First-principles data

Formula	Method	Remark	Electron barrier [eV]	Hole barrier [eV]
TaB in contact with 3C-SiC(001)	r²SCAN with HSE06 band edges	this method failed its lab check	0.46	1.76
tetragonal VNi3(001)/cubic CdS(110)	r²SCAN+rVV10 with HSE06 band edges	this method failed a lab check: a barrier's change between two metals on one substrate	-0.09	2.20
WSi2(110) contact to single-layer SnS	r²SCAN+rVV10 with HSE06 band edges	this method failed a lab check: a barrier's change between two contacts, against spectra	0.80	1.338
hexagonal YB2(10-11)/cubic BeSe(100)	r²SCAN+rVV10 with HSE06 band edges	this method failed a lab check: a barrier's change between two metals on one substrate	1.71	1.63
LaSn3 in contact with InGaAs2(110)	r²SCAN with HSE06 band edges	this method failed its lab check	-0.07	0.59
Pm-3m NiAl(110) on P-4m2 HgCdTe2(100) [zincblende (110)]	r²SCAN+rVV10 with HSE06 band edges	this method failed a lab check: a barrier's change between two metals on one substrate	-0.47	0.91
Nb3Ga in contact with 4H-SiC(0001)	r²SCAN with HSE06 band edges	this method failed its lab check	1.05	2.08
tetragonal IrO2(100)/cubic SrTiO3(110)	r²SCAN+rVV10 with HSE06 band edges	this method failed a lab check: a barrier's change between two metals on one substrate	1.01	2.33
Hf2Ga3 on ZnO(0001)	r²SCAN with HSE06 band edges	this method failed its lab check	0.04	2.46
ZrRh3 on 6H-SiC(0001)	r²SCAN with HSE06 band edges	this method failed its lab check	1.13	1.78
cubic ScS(100)/cubic MgO(100)	r²SCAN+rVV10 with HSE06 band edges	this method failed a lab check: a barrier's change between two metals on one substrate	2.19	4.51
ZrVSi on diamond(110)	r²SCAN with HSE06 band edges	this method failed its lab check	4.04	1.25
TiN in contact with InP(001)	r²SCAN with HSE06 band edges	this method failed a lab check: a barrier's change between two contacts on one III–V crystal; this method failed a lab check: a barrier's change between two nitrides or other such compounds on Si or Ge	0.33	1.01
Mo3Si in contact with Si(110), with segregated Y	r²SCAN with HSE06 band edges	this method failed its lab check	0.46	0.66
Ni5Ga3 on GaN(000-1)	r²SCAN with HSE06 band edges	this method failed its lab check	1.28	1.88
P6/mmm SrPd5(10-10) on Pmn21 AgCd2GaS4(010)	r²SCAN+rVV10 with HSE06 band edges	this method failed a lab check: a barrier's change between two metals on one substrate	0.88	1.34